{"formula": "U-Pt-In compound UPtIn", "sg": "No. 189", "case": "(10-10) face, 12.6 Å film", "xc": "DFT (LDA)", "remark": "doubtful", "magnetic moment [μB/atom]": 0.29}
{"formula": "ClO3SeSm", "sg": "No. 62", "xc": "HISS", "magnetic moment [μB/atom]": 0.83}
{"formula": "Fe-Co-Ni compound FeCoNi3", "sg": "No. 160", "case": "(11-20) face, 8.6 Å film", "xc": "DFT-PBEsol", "magnetic moment [μB/atom]": 1.29}
{"formula": "Mn-Ga-Al compound MnGaAl2", "sg": "No. 139", "xc": "DFT-PBEsol", "magnetic moment [μB/atom]": 0.46}
{"formula": "Cr-W-Mn-Rh compound CrWMn2Rh12", "sg": "No. 139", "xc": "DFT-PBEsol", "magnetic moment [μB/atom]": 0.42}
{"formula": "Ni-Al compound Ni7Al", "sg": "No. 139", "case": "(1 0 0) face, 5.2 Å film", "xc": "DFT-r2SCAN", "magnetic moment [μB/atom]": 0.54}
{"formula": "As2BaO8V (1 0 0) surface", "sg": "No. 12", "case": "8.2 Å film", "xc": "DFT-r2SCAN", "magnetic moment [μB/atom]": 0.08}
{"formula": "sodium manganese oxide NaMn3O6", "sg": "No. 12", "case": "(0 1 0) face, 12.6 Å film", "xc": "DFT-HSE06", "magnetic moment [μB/atom]": 0.93}
{"formula": "U-Pd-Ga compound UPdGa", "sg": "No. 189", "case": "(10-10) face, 17.6 Å film", "xc": "DFT (LDA)", "magnetic moment [μB/atom]": 0.74}
{"formula": "O3SiV", "case": "film with its surfaces parallel to the (001) planes, about 10 Å thick (on the ordered crystal's own axes), with Se for the outermost O", "xc": "DFT-HSE06", "magnetic moment [μB/atom]": 0.50}
{"formula": "IrNi4", "case": "(100) film, about 8 Å thick ({310} on the underlying cubic axes), with Pt for the outermost Ni", "xc": "DFT-HSE06", "magnetic moment [μB/atom]": 0.90}
{"formula": "Co-Ru-Ni-Cu compound Co5RuNi6Cu3", "sg": "No. 157", "xc": "DFT-HSE06", "magnetic moment [μB/atom]": 1.13}
{"formula": "V-Co-Os compound V4CoOs3", "sg": "No. 229", "xc": "OFR2", "magnetic moment [μB/atom]": 0.48}
{"formula": "RuNi3Cu2", "sg": "P3m1", "case": "(11-20) surface, 3.8 Å film", "xc": "DFT-PBEsol", "magnetic moment [μB/atom]": 0.39}
{"formula": "Cr-Al compound Cr4Al", "sg": "No. 87", "case": "(1 1 0) face, 4.5 Å film", "xc": "rMGGAC", "remark": "doubtful", "magnetic moment [μB/atom]": 0.18}
{"formula": "lutetium iron germanide LuFe4Ge2", "case": "film with its surfaces parallel to the (100) planes, about 10 Å thick", "xc": "DFT-HSE06", "magnetic moment [μB/atom]": 1.49}